First-principles data

fluorine-terminated m-HfO2(001) with a bridging F density of 7.6 nm⁻², O atom (bonded to C, and to Hf of the surface) of intact adsorbed acetic acid, coverage 0.95 per nm² by r2SCAN ΔSCF on r2SCAN+rVV10 geometries (remark: its lab check passed, but had no case like this; one of several forms of this termination; the surface is metastable, as it has a lower form) → core-level O 1s binding energy (from the vacuum level of the adsorbate-free surface, calibrated to one measured line) 538.41 eV, core-level O 1s binding-energy shift (relative to the substrate's own line) 1.97 eV, initial-state part of the O 1s shift (relative to the substrate's own line) 0.62 eV, final-state (screening) part of the O 1s shift (relative to the substrate's own line) 1.35 eV